* anatase-type TiO2 with a clean exposed (101) plane, ordered monolayer of the sulfonic acid C18H38O3S (R-SO3H → RSO3* + H*, R = octadecyl, H* on a surface anion): BEEF-vdW on rev-vdW-DF2 geometries (remark: not checked against measurements; a small difference, which magnifies errors) reaction energy ΔEr per molecule inserted into the monolayer (from 2.58 to 3.45 molecules/nm², negative if downhill) -2.2 eV, reaction energy ΔEr per molecule inserted into the monolayer (from 3.45 to 5.17 molecules/nm², negative if downhill) -1.2 eV
* amorphous Al2O3 surface bearing 7.2 OH groups per nm², inhibitor layer of ethanol (bound by EtOH + OH* → C2H5O* + H2O), 1.11 nm² cell: r2SCAN+rVV10 (remark: this method missed its lab check on layers' densities and losses; one patch of a glass that a learned potential made; the slab has a lower form) differential reaction energy per molecule between coverages of 5.4 and 6.3 nm⁻² 0.41 eV